Calculated properties

According to DFT (r2SCAN), TiNbRu2 (P4/mmm) has a density of states within about 0.2 eV of the Fermi level of 0.950 states/eV per atom and a mean Fermi velocity of 3.340 10⁵ m/s.